Simulation summary

Compound, Case, Theory, Remark, ETS relative to neutral site + H2(g) [eV]
regular Si-O bond near the interface of Si4O5N2 on Si(001), "1.4 Å into the amorphous Si4O5N2 from interface 1, total charge 0, reaction: among the atoms of Si-O + H2, a step that breaks H-H and forms Si-H and O-H", r2SCAN+rVV10, one path at one site in one model; a more direct path may be much lower; not checked against measurements, 2.65